Calculated properties

crystal, symmetry, case, measured, method, result
B2NP, "R3m, no. 160", +1.5% (10-10) biaxial strain, -, PBE0, calculated VBM–CBM gap 1.6 eV
Cs2K2Mg4Bi3Sb, "I4mm, no. 107", -, -, evGW0@PBEsol, calculated VBM–CBM gap 1.0 eV
LiRuAs, "P-62m, no. 189", -, -, PBEsol, volume per atom 14 Å³/atom
MgO, R3m, -, "MgO (halite, Fm-3m): static permittivity = 9.7", r2SCAN, static k value 6
MgCd2Be2Te5, I-4m2, +1.12% shear strain between [001] and [110], -, r2SCAN, mean nearest-neighbour (NN) spacing 2.645 Å; shortest bond length from Mg to its first coordination sphere 2.756 Å; maximum distance from Mg to its first-shell neighbors 2.762 Å
WIr2Cu, "I4/mmm, no. 139", -, -, PBEsol+SOC, density of states within about 0.2 eV of the Fermi energy 0.456 states/eV per atom
ordered CdS0.25Se0.75, "Pmmm, no. 47", -, -, r2SCAN, enthalpy of formation -0.7 eV atom⁻¹
ordered Mg0.25Hg0.75S0.5Te0.5, "Pm, no. 6", +1.6% (001) biaxial strain, -, PBEsol, total energy per atom referenced to zero strain 2.793 meV atom⁻¹; ⟨σ∥⟩ (tension positive) 0.955 GPa